Calculated properties

Calculations on KBPO4F [#9] with r²SCAN shifted to the HSE06 gap yield a refractive index at long wavelengths of 1.51, an electronic permittivity of 2.27, a refractive index at 589 nm of 1.51, a birefringence at long wavelengths of 0.018, a birefringence at 589 nm of 0.019 and a Abbe number of 100.